Simulation summary

Within LDA, the (100) facet of orthorhombic Sc₂Se [Pnma, orthorhombic] (film thickness 14.4 Å) (remark: doubtful: it includes the strain energy of another functional's geometry) is found to have a surface energy of 1.13 J/m².

The (110) facet of monoclinic Ni₅Fe₂ [C2/c, monoclinic] (film thickness 8.0 Å) was studied in r²SCAN+rVV10 (remark: doubtful: it includes the strain energy of another functional's geometry), where its surface energy equals 2.77 J/m².

Within r²SCAN+rVV10, the (100) facet of tetragonal CuRh₃Mg₄ [I4/mmm, tetragonal] (film thickness 6.6 Å) (remark: doubtful: it includes the strain energy of another functional's geometry) is found to have a surface energy of 1.79 J/m².

Within PBEsol, the (11-20) facet of rhombohedral GaTi₂N [R3m, rhombohedral] (film thickness 5.9 Å) is found to have a surface energy of 2.33 J/m².

Within r²SCAN+SOC, the (100) facet of tetragonal IrCuLaGe₂ [I-4m2, tetragonal] (film thickness 6.3 Å) is found to have a surface energy of 1.25 J/m².

The (100) surface of In3B2PAs4 [Imm2] (3.8 Å film) was studied in HSE06 (remark: doubtful: it includes the strain energy of another functional's geometry), where its surface energy equals 0.37 J/m².

Within PBEsol, the (110) facet of tetragonal WVGeSi₃ [P4mm, tetragonal] (film thickness 11.3 Å) is found to have a surface energy of 2.33 J/m².

The (11-20) surface of Cd3Zn2SeTe4 [R3m] (8.8 Å film) was studied in SCAN+rVV10 (remark: doubtful: it includes the strain energy of another functional's geometry), where its surface energy equals 0.35 J/m².

The (100) facet of tetragonal In₂PdRhLa [P4/nmm, tetragonal] (film thickness 4.5 Å) was studied in PBEsol, where its surface energy equals 0.89 J/m².

Within SevenNet-l3i5 (machine-learned potential), the (001) facet of orthorhombic LiO [Pnma, orthorhombic] (film thickness 9.2 Å) is found to have a surface energy of 0.60 J/m².

Within r²SCAN+SOC, the (110) facet of cubic Mn₂WSi [Fm-3m, cubic] (film thickness 4.1 Å) (remark: doubtful: it includes the strain energy of another functional's geometry) is found to have a surface energy of 2.34 J/m².

The (11-20) surface of Ba2Pt6AlP [R-3m] (13.1 Å film) was studied in SOGGA (remark: doubtful: it includes the strain energy of another functional's geometry), where its surface energy equals 1.20 J/m².